Simulation summary

Formula, System, Theory, Remark, Result
amorphous In-Ga-Zn-O (In:Ga:Zn = 5:1:3), "O atom (bonded to 1 In, 1 Ga and 2 Zn; 3.80 Å from the defect) at interstitial H (charge -1; as a hydroxyl; nearest metals In at 2.5 Å, In at 2.6 Å, In at 2.6 Å, In at 2.7 Å and Zn at 3.4 Å)", r2SCAN, "such values missed their lab check; a learned potential made the glass; it may ionize in a larger cell; metals trap two of the electrons, and in HSE06 such forms are almost never as stable as charge +1; includes a lasting rearrangement of the glass", ¹⁷O quadrupolar coupling constant C_Q -2.00 MHz; electric field gradient asymmetry parameter 0.62
amorphous In-Ga-Zn oxide (In:Ga:Zn = 3:1:1), "O atom (bonded to 3 In and 1 Zn; 3.33 Å from the defect) at an O vacancy (charge 0; the missing O was bonded to 2 In and 2 Zn; nearest metals In at 1.8 Å, Zn at 2.0 Å, Zn at 2.1 Å, In at 2.4 Å and Zn at 3.2 Å)", LAK on r²SCAN geometries, such values missed their lab check; a learned potential made the glass, ¹⁷O quadrupolar coupling constant C_Q 2.02 MHz
amorphous In-Ga oxide (In:Ga = 3:1), "O atom (bonded to 1 In and 2 Ga; 2.50 Å from the defect) at interstitial H (charge +1; as a hydroxyl; nearest metals Ga at 2.4 Å, In at 2.5 Å, Ga at 2.5 Å, In at 2.5 Å and In at 2.6 Å)", r2SCAN, such values missed their lab check; a learned potential made the glass; the structure isn't a minimum in HSE06, ¹⁷O quadrupolar coupling constant C_Q 5.14 MHz; electric field gradient asymmetry parameter 0.29
a-InGaZnO4 obtained at a quenching rate of 3 K ps⁻¹, "O atom (bonded to 2 In and 2 Zn at 1.98 to 2.29 Å), defect-free, quenched sample 8", r2SCAN, such values missed their lab check; a learned potential made the glass, ¹⁷O quadrupolar coupling constant C_Q 1.69 MHz; electric field gradient asymmetry parameter 0.32
amorphous Ga-Zn-O with Ga:Zn = 1:1, "O atom (bonded to 3 Ga; 3.05 Å from the defect) at an O vacancy holding one H (charge -1; as H on metal; the missing O was bonded to 2 Ga and 1 Zn; nearest metals Ga at 1.9 Å, Zn at 1.9 Å, Ga at 2.4 Å, Zn at 3.2 Å and Ga at 3.3 Å)", r2SCAN, "such values missed their lab check; a learned potential made the glass; metals trap two of the electrons, and in HSE06 such forms are almost never as stable as charge +1", ¹⁷O quadrupolar coupling constant C_Q 6.18 MHz; electric field gradient asymmetry parameter 0.30
amorphous In-Ga-Zn-O (In:Ga:Zn = 2:2:1), "O atom (bonded to 2 In, 1 Ga and 1 Zn at 1.97 to 2.21 Å), defect-free, quenched sample 3", LAK on r²SCAN geometries, such values missed their lab check; a learned potential made the glass, ¹⁷O quadrupolar coupling constant C_Q 1.69 MHz
amorphous In-Zn oxide (In:Zn = 1:1), "O atom (bonded to 4 In at 2.16 to 2.31 Å), defect-free, quenched sample 3", r²SCAN with semicore states, such values missed their lab check; a learned potential made the glass, ¹⁷O quadrupolar coupling constant C_Q 1.58 MHz
non-crystalline In2O3, "O atom (bonded to 4 In; 3.10 Å from the defect) at an O vacancy (charge +2; the missing O was bonded to 4 In; nearest metals In at 2.5 Å, In at 2.6 Å, In at 2.6 Å, In at 2.8 Å and In at 3.3 Å)", LAK on r²SCAN geometries, such values missed their lab check; a learned potential made the glass, ¹⁷O quadrupolar coupling constant C_Q -1.72 MHz
amorphous Ga-Zn oxide (Ga:Zn = 5:1), "O atom (of a hydroxyl; neighbours Ga at 1.86 Å (which has 4 O), Zn at 2.15 Å (4 O); H at 0.972 Å; 0.97 Å from the defect) at interstitial H (charge -1; as a hydroxyl; nearest metals Ga at 2.3 Å, Zn at 2.8 Å, Ga at 3.0 Å, Ga at 3.1 Å and Ga at 3.1 Å)", r2SCAN, "such values missed their lab check; a learned potential made the glass; metals trap two of the electrons, and in HSE06 such forms are almost never as stable as charge +1; the sign means little, as η is near 1", ¹⁷O quadrupolar coupling constant C_Q -6.97 MHz; electric field gradient asymmetry parameter 0.96
amorphous In-Ga-Zn-O (In:Ga:Zn = 2:1:1), "O atom (bonded to 1 In and 2 Ga; 3.83 Å from the defect) at an O vacancy holding one H (charge +1; as H on metal; the missing O was bonded to 2 Ga and 1 Zn; nearest metals Ga at 1.9 Å, Zn at 1.9 Å, Ga at 2.4 Å, Ga at 2.4 Å and Ga at 3.4 Å)", HSE06 on r²SCAN geometries, "such values missed their lab check; a learned potential made the glass; the sign means little, as η is near 1", ¹⁷O quadrupolar coupling constant C_Q 4.78 MHz
amorphous In-Ga-Zn-O (In:Ga:Zn = 5:1:6), "O atom (bonded to 2 In and 1 Ga; 3.18 Å from the defect) at an O vacancy holding one H (charge -1; as H on metal; the missing O was bonded to 1 In, 1 Ga and 1 Zn; nearest metals In at 1.7 Å, In at 2.0 Å, In at 2.3 Å, Zn at 2.3 Å and Zn at 3.7 Å)", HSE06 on r²SCAN geometries, "such values missed their lab check; a learned potential made the glass; the structure isn't a minimum in HSE06; metals trap two of the electrons, and in HSE06 such forms are almost never as stable as charge +1", ¹⁷O quadrupolar coupling constant C_Q 3.98 MHz
amorphous In-Zn-O with In:Zn = 1:2, "O atom (bonded to 3 In and 1 Zn at 2.05 to 2.20 Å), defect-free, quenched sample 2", LAK on r²SCAN geometries, such values missed their lab check; a learned potential made the glass, ¹⁷O quadrupolar coupling constant C_Q 2.09 MHz